Computed values

Within r2SCAN, Sc₂SnC in R-3m, rhombohedral is found to have a shear modulus of 65.3 GPa, a Young's modulus of 161 GPa, a Poisson ratio of 0.23, a density of 5.01 g/cm³, a hydrostatic bulk modulus of 99.5 GPa and a universal anisotropy index of 0.17.
Ca₂Y in Cmcm, orthorhombic was studied in r2SCAN, where its shear modulus equals 13.6 GPa, its Young's modulus equals 34.2 GPa, its Poisson ratio equals 0.26, its density equals 2.41 g/cm³, its hydrostatic bulk modulus equals 23.6 GPa and its universal anisotropy index equals 0.41.
Within r2SCAN, TlCuPO₄ in C2/c, monoclinic is found to have a shear modulus of 16.5 GPa, a Young's modulus of 41.9 GPa, a Poisson ratio of 0.27, a density of 5.76 g/cm³, a hydrostatic bulk modulus of 23.9 GPa and a universal anisotropy index of 2.3.
Within r2SCAN, Sc3SiN in Pm-3m is found to have a shear modulus of 91.8 GPa, a Young's modulus of 221 GPa, a Poisson ratio of 0.21, a density of 3.62 g/cm³, a hydrostatic bulk modulus of 125 GPa and a universal anisotropy index of 0.08.
Within r2SCAN, ScAuIn in P-62m, hexagonal is found to have a shear modulus of 55.0 GPa, a Young's modulus of 140 GPa, a Poisson ratio of 0.28, a density of 9.68 g/cm³, a hydrostatic bulk modulus of 103 GPa and a universal anisotropy index of 0.39.
Within r2SCAN, Pd₂Sn₄Sb in R-3m, rhombohedral is found to have a shear modulus of 17.2 GPa, a Young's modulus of 48.0 GPa, a Poisson ratio of 0.40, a density of 7.96 g/cm³, a hydrostatic bulk modulus of 77.7 GPa and a universal anisotropy index of 0.24.
CrRhTiO₆ in P4₂nm, tetragonal was studied in r2SCAN+U, where its shear modulus equals 103 GPa, its Young's modulus equals 269 GPa, its Poisson ratio equals 0.31, its density equals 5.42 g/cm³, its hydrostatic bulk modulus equals 236 GPa and its universal anisotropy index equals 2.2.
C12H24Br2N6S3Zn in R3 was studied in r2SCAN+rVV10, where its shear modulus equals 7.1 GPa, its Young's modulus equals 18.5 GPa, its Poisson ratio equals 0.30, its density equals 1.85 g/cm³, its hydrostatic bulk modulus equals 15.0 GPa and its universal anisotropy index equals 0.34.
Within r2SCAN, Ag₄HgSi₂S₇ in Cc, monoclinic is found to have a shear modulus of 14.5 GPa, a Young's modulus of 40.0 GPa, a Poisson ratio of 0.37, a density of 4.96 g/cm³, a hydrostatic bulk modulus of 52.3 GPa and a universal anisotropy index of 0.19.
RhBiAs in P2₁/c, monoclinic was studied in r2SCAN, where its shear modulus equals 64.4 GPa, its Young's modulus equals 163 GPa, its Poisson ratio equals 0.26, its density equals 10.2 g/cm³, its hydrostatic bulk modulus equals 114 GPa and its universal anisotropy index equals 0.61.
Within r2SCAN, La₂IrAgAl in P2₁/m, monoclinic is found to have a shear modulus of 14.3 GPa, a Young's modulus of 39.6 GPa, a Poisson ratio of 0.39, a density of 8.09 g/cm³, a hydrostatic bulk modulus of 58.1 GPa and a universal anisotropy index of 2.7.
TiTaSnC in P-6m2 was studied in r2SCAN, where its shear modulus equals 75.0 GPa, its Young's modulus equals 196 GPa, its Poisson ratio equals 0.30, its density equals 9.86 g/cm³, its hydrostatic bulk modulus equals 166 GPa and its universal anisotropy index equals 0.38.
Within r2SCAN+rVV10, AlTeSe₄ in P2/m, monoclinic is found to have a shear modulus of 20.4 GPa, a Young's modulus of 51.0 GPa, a Poisson ratio of 0.25, a density of 5.25 g/cm³, a hydrostatic bulk modulus of 26.0 GPa and a universal anisotropy index of 3.7.
Within r2SCAN, C14 Cu₂Cd is found to have a shear modulus of 33.6 GPa, a Young's modulus of 91.9 GPa, a Poisson ratio of 0.37, a density of 9.28 g/cm³, a hydrostatic bulk modulus of 118 GPa and a universal anisotropy index of 0.21.
Within r2SCAN, PdGeSb in P2₁/c, monoclinic is found to have a shear modulus of 46.8 GPa, a Young's modulus of 122 GPa, a Poisson ratio of 0.30, a density of 8.13 g/cm³, a hydrostatic bulk modulus of 98.4 GPa and a universal anisotropy index of 1.7.
Mg3PtGa3Ge2 in P-62m was studied in r2SCAN, where its shear modulus equals 40.0 GPa, its Young's modulus equals 104 GPa, its Poisson ratio equals 0.29, its density equals 6.53 g/cm³, its hydrostatic bulk modulus equals 83.9 GPa and its universal anisotropy index equals 0.01.